crystal, symmetry, system, method, remark, result
single Nb adatom on the Cu(100) surface, -, -, transition-state theory on RPBE with r2SCAN+rVV10's prefactor, the same calculation in r2SCAN+rVV10 missed its lab check on barriers, per-path rate constant for hopping in the lowest-barrier direction at 25 °C 3700 s⁻¹; per-path rate constant for hopping in the lowest-barrier direction at 100 °C 230000 s⁻¹; per-path rate constant for hopping in the lowest-barrier direction at 250 °C 2.5e+07 s⁻¹; per-path rate constant for hopping in the lowest-barrier direction at 400 °C 3.4e+08 s⁻¹
β-Ga2O3, C2/m, "Ca on Ga's site next to a vacancy of O, charge +3, spin 1, on the Ga site with 4 O at a mean 1.84 Å and the O site with 3 Ga at a mean 1.91 Å, about C1 symmetry, nucleus: Ga with 6 O at 1.92 to 2.07 Å, 2.07 Å from the atom with the most spin, mean of 2 alike", PBEsol on HSE06 geometries, "the sign means little, as η is near 1", CQ(⁶⁹Ga) -11.5 MHz
"loss of one H atom from adsorbed HCOOH to the Ru(10-15) surface, leaving COOH* and H*, at a C2H5 precoverage of 5.9 per nm²", -, 1.35 nm² cell, harmonic transition-state theory on r2SCAN+rVV10//rev-vdW-DF2, "the same calculation in rev-vdW-DF2 missed its lab check on clean surfaces' barriers; the layer rearranges into a lower form than its reference; the layer rearranges into a higher form than its reference, and a lower one may exist; the layer has a lower arrangement that the search missed; the search may have missed a lower arrangement of the layer", "log₁₀(k_−1/s⁻¹), reverse step, per site with θ = 1 for each reacting adsorbate, T = 300 °C 0.3"
substitutional defect Ge_S in an unsupported 1T-HfS2 sheet one monolayer thick, -, -, r2SCAN+rVV10, such values missed their lab check, ε(+2/0) − Ev 1.11 eV; Ec − ε(+2/0) 0.51 eV; absolute (+2/0) transition level (vacuum level = 0) -5.60 eV
OH-terminated α-cristobalite SiO2(101) with 4.9 OH nm⁻² as single silanols, -, "reaction O-Ta(NtBu)(NEtMe)2* + H2O → O-Ta(NtBu)(NEtMe)(OH)* + HNEtMe (co-reactant's ligand exchange; following O-H* + Ta(NtBu)(NEtMe)3 → O-Ta(NtBu)(NEtMe)2* + HNEtMe; the grafted Ta is bonded to one O of the surface), 1.63 nm² cell", rev-vdW-DF2//r2SCAN+rVV10, r2SCAN+rVV10 missed its lab check on barriers; a higher saddle may lie on the way; a lower path may exist; the reference surface relaxed to a lower form, barrier height ΔE‡ referenced to the adsorbed reactant state 0.51 eV; transition-state energy relative to the separated reactants -0.20 eV; transition-state energy relative to the adsorbed products 0.48 eV
amorphous In-Ga oxide (In:Ga = 1:5), -, "O atom (bonded to 1 In and 2 Ga at 1.86 to 2.12 Å), defect-free, quenched sample 7", r2SCAN with semicore states, such values missed their lab check; a learned potential made the glass, ¹⁷O C_Q 4.56 MHz
reaction Ni(iPr-amd)2* → Ni(iPr-amd)* + iPr-amd* on Al/Ni-terminated NiAl(110) precovered with 1.8 CH3CH(CH2)CH3 per nm², -, "1.64 nm² cell, iPr-amd: N,N'-diisopropylacetamidinate", harmonic transition-state theory on rev-vdW-DF2, "this method missed its lab check on clean surfaces' barriers; the barrier may be far too high, as the path may not begin at the reactant's lowest pose; the surface itself rearranges; the layer rearranges into a higher form than its reference, and a lower one may exist; any barrier to entering the layer is left out; may be too fast, as any rise to the separated fragments isn't counted", "log₁₀ of the reaction probability per gas-surface collision at 300 °C, without blocking by the layer -9.7"
cubic ScAl, Pm-3m, "vacancy-mediated In diffusion, starting from In on Sc's site and a vacancy of Sc, whose lowest pair has In moved to Al's site", r2SCAN, not checked against measurements; the host rearranges differently round the pair and the lone vacancy, binding energy of the solute–vacancy pair (positive values mean binding) 0.33 eV
Si0.5Ge0.5(100)-(2×1) with one H per dimer atom and 4.9 F per nm² substituted for H, -, "recoil ejection of Ge from the surface, kick along the outward normal to the Ge atom, which has 2 Ge-Si and 1 Ge-Ge bonds to the surface and lies 2.62 Å below the highest atom, 1.22 nm² cell at 0 K, one trajectory after a recoil of 7.486 eV", r2SCAN molecular dynamics, -, potential energy gained by the system at time 11.8 fs 0.66 eV; potential energy gained by the system at time 23.8 fs 1.97 eV; potential energy gained by the system at time 38.8 fs 3.49 eV; potential energy gained by the system at time 56.8 fs 4.66 eV; potential energy gained by the system at time 79.3 fs 5.24 eV; potential energy gained by the system at time 104.8 fs 5.56 eV
amorphous phase of In-Ga-Zn-O with 1:1:2 cation stoichiometry, -, "Ga atom (bonded to 4 O at 1.82 to 1.87 Å), defect-free, quenched sample 7", r2SCAN with semicore states, such values missed their lab check; a learned potential made the glass, C_Q (e²qQ/h) of ⁷¹Ga -7.7 MHz
β-Si3N4(0001) with 6.0 OH and 6.0 NH per nm², -, "C atom (bonded to 3 H and C; 1.8 Å above the adsorbate-free surface's top heavy atom; one of 2 alike) of intact adsorbed GaEt3, coverage 0.67 per nm²", r2SCAN on r2SCAN+rVV10 geometries, "the surface is metastable, as it has a lower form", "Bader atomic charge q(C) in the electronic ground state 0.02 e; net Bader charge of the core-ionized carbon atom, core-hole charge included -1.09 e; Bader electron gain ΔN of the adsorbate in response to core ionization (overestimates the transferred charge) 0.06; spread of initial-state C 1s binding-energy shifts over like sites (maximum minus minimum) 0.17 eV"
"In0.25Ga0.75N (10-10) surface, otherwise clean", -, "reaction NH3(g) + CH3* → NH2* + CH4(g) (exchange with a surface group; the molecule's H atom bonds to the surface group's C atom, and the rest of the molecule stays on the surface) at a surface Ga atom, a neighbouring N bears H, 1.39 nm² cell", RPBE//r2SCAN+rVV10, not checked against measurements; a higher saddle may lie on the way; one random arrangement of the alloy; the barrier may be largely the molecule's release from another site; the saddle covers only a later part of the step; the saddle covers only part of the step, barrier for the back reaction of the adsorbed products 0.81 eV
cubic Pd, Fm-3m, Br–vacancy complex, PBEsol on rescaled r2SCAN geometries, "not checked against measurements; run without spin, though r2SCAN would give the crystal moments; the small cell strains the interstitial, raising its energy", common logarithm of the vacancy content per matrix atom that puts half of the Br in Br–vacancy complexes at 100 °C -63.8; common logarithm of the vacancy content per matrix atom that puts half of the Br in Br–vacancy complexes at 400 °C -36.2; common logarithm of the vacancy content per matrix atom that puts half of the Br in Br–vacancy complexes at 800 °C -23.4
free-standing wurtzite (P6_3mc) GaN(10-10) slab with 6 cation layers, -, "2×1 cell, bare, doped with 1 In for Ga per 33 Å² cell, dopants in the second cation layer", r2SCAN+rVV10, not checked against measurements, "average bond-vector change from doping in cation layer 1, counting from the doped side 0.09 Å; average bond-vector change from doping in cation layer 2, counting from the doped side 0.11 Å; average bond-vector change from doping in cation layer 3, counting from the doped side 0.03 Å; average bond-vector change from doping in cation layer 4, counting from the doped side 0.01 Å; average bond-vector change from doping in cation layer 5, counting from the doped side 0.00 Å; average bond-vector change from doping in cation layer 6, counting from the doped side 0.00 Å"
the product complex of the gas-phase protolysis Ti(CH3CH(CH3)O)4 + CH3OH → Ti(CH3CH(CH3)O)3(CH3O) + CH3CH(CH3)OH, -, singlet, r2SCAN-D4//ωB97X-D3(BJ), not checked against measurements, ΔH(298 K) relative to separated reactants -41.8 kJ mol⁻¹
Si-Si bond cleavage in SiF3-SiH2SiH3 (a cluster model of silicon) by HF2⁻ in aqueous solution, -, "3 further explicit waters, etchant at 1 mol/L, associative path", r2SCAN-D4/SMD//B3LYP-D4, this method missed its lab check, ΔG‡ at 25 °C (maximum rise in G from the reactants or any prior minimum) 46.1 kJ mol⁻¹; log10(k_Eyring/s⁻¹) per bond at 25 °C with 1 mol/L etchant 4.7
Rh2Si-terminated MnP-type RhSi(101) / 7 atomic planes of N-terminated rock-salt TiN(111) / Rh2Si-terminated MnP-type RhSi(101) junction, -, "listed from the bottom up, matched at 4:14:4 surface cells, strained by up to 3.8%, each crystal's close-packed rows turned from the last one's by 8° then 8°, the two leads aligned", r2SCAN, this method missed its lab check; an idealized interface; a lower structure may exist, Wad at the lower RhSi/TiN interface 1.94 J/m²
MnCl2 surface with (10-14) orientation, -, "reaction Mn(HCOO)* + Cl* → Mn vacancy + MnCl(HCOO)(g) at a top Mn atom (originally bonded to 5 Cl), 1.58 nm² cell", HSE06-D3(BJ)//r2SCAN+rVV10, not checked against measurements, etch product desorption energy 3.00 eV
the aqueous cleavage of the Si-O bond of SiF3-OTi(OH)3 (a cluster model of a silicate of Ti) by HF with H3O⁺, -, "3 further explicit waters, etchant at 1 mol/L, its parts already together, associative path", r2SCAN-D4/SMD//B3LYP-D4, "this method missed its lab check; includes the metal's uptake of water; the metal may hold too few waters; forms with a further bridge, which can be much lower, were left out", "relative Gibbs energy of the pre-reactive complex (25 °C, separated reactants as zero) 6.5 kJ mol⁻¹; G(TS1) − ΣG(isolated reactants) at 25 °C (Si–F bond formation and 2 H transfers) 2.8 kJ mol⁻¹; free-energy difference at 25 °C (first intermediate, an adduct, minus separated reactants) -29.6 kJ mol⁻¹; ΔG_TS2 relative to the free reactants (Si-O bond forming, T = 25 °C) -8.4 kJ mol⁻¹; second-intermediate free energy referenced to the free reactants (adduct, 25 °C) -26.7 kJ mol⁻¹; ΔG‡ for Si-O cleavage with H transfer via TS3 measured from the separated reactants at 25 °C 13.6 kJ mol⁻¹"
amorphous In-Ga-Zn oxide (In:Ga:Zn = 2:1:2), -, "O atom (bonded to 1 In and 2 Zn; 2.82 Å from the defect) at an O vacancy with one H 2.3 Å away (charge -1; as H on metal; the missing O was bonded to 2 In and 1 Zn; the metals nearest to the vacant site are In at 1.6 Å, In at 1.8 Å, Zn at 2.3 Å, Zn at 2.8 Å and Zn at 3.3 Å)", r2SCAN, "such values missed their lab check; a learned potential made the glass; metals trap two of the electrons, and in HSE06 such forms are almost never as stable as charge +1", ¹⁷O C_Q 5.81 MHz; EFG asymmetry parameter η 0.08
W_2 adsorbed on Si(100)-(2×1) with every dimer terminated as OH–Si–Si–H and all OH ends on the same side of the row, -, "lowest form found, including any reaction with the surface", r2SCAN+rVV10, "an atom lies within the surface; the lowest form lies wholly beneath the top layer; it reacts with the surface, and a lower structure may well be missing", shortest W-W bond length in the cluster 3.26 Å; shortest bond length to surface Si 2.39 Å; Hirshfeld net spin population N↑ − N↓ of the cluster 0.0 μB; cluster/support interaction energy with the isolated cluster kept at its adsorbed geometry (positive for attraction) 9.50 eV
amorphous SiO2 on amorphous InGaZnO4, -, O atom (bonded to 2 Ga at 1.81 to 1.85 Å and 2 Zn at 2.18 to 2.27 Å; 3.3 Å from the defect's centre; 3.5 Å into the amorphous InGaZnO4 from the interface) at an O vacancy with added Cl (charge +1; 2.5 Å into the amorphous InGaZnO4 from the interface) in a stack, PBEsol ΔSCF on HSE06 geometries, atoms' shifts narrowly missed their lab check; one small model of the interface; includes a wider rearrangement of the stack, change in the same atom's O 1s binding energy on introducing the defect 0.44 eV; contribution of initial-state effects to the oxygen 1s XPS shift compared with the same atom without the defect 0.41 eV; final-state contribution to the O 1s core-level shift relative to the same atom without the defect 0.03 eV
the gas-phase ligand exchange GaH2(CH3) + BH3 → GaH3 + BH2CH3, -, -, PBE0-D3(BJ)//ωB97X-D3(BJ), not checked against measurements, molar reaction enthalpy ΔrH at T = 298 K -26.1 kJ mol⁻¹
(10-10) surface of GaN with one OH bonded to each outermost gallium atom and one H to each outermost nitrogen atom, -, "etch step *NH + HF(g) → F (on 1 Ga) + *NH-H (HF splitting its H-F bond), 0.99 nm² cell", transition-state theory on RPBE//r2SCAN+rVV10, not checked against measurements, common logarithm of the rate in s⁻¹ per empty site for crossing the barrier from the gas at 1 Torr and 250 °C -12.7; common logarithm of the rate in s⁻¹ per empty site for crossing the barrier from the gas at 1 Torr and 600 °C -6.6; log10(k/s⁻¹) for barrier crossing from the adsorbed state at 25 °C -20.4; log10(k/s⁻¹) for barrier crossing from the adsorbed state at 250 °C -6.2; log10(k/s⁻¹) for barrier crossing from the adsorbed state at 600 °C 1.3